DFT results

VFeLa2O6 (P2_1/c, no. 14) (element: V) was studied in PBEsol+U+V (U and V by linear response), where its maximum atomic moment m_max within PBEsol+U+V equals 3.94 μ_B. IrFeO3 (P6_3/mmc, no. 194) (element: Fe) was studied in PBEsol+U+V (U and V by linear response), where its maximum atomic moment m_max within PBEsol+U+V equals 3.67 μ_B. NbMnO4 (I4_1md, no. 109) (element: Mn) was studied in PBEsol+U+V (U and V by linear response), where its maximum atomic moment m_max within PBEsol+U+V equals 3.49 μ_B. LaMn3V4O12 (Im-3) (element: Mn) was studied in PBEsol+U+V (U and V by linear response), where its maximum atomic moment m_max within PBEsol+U+V equals 3.65 μ_B.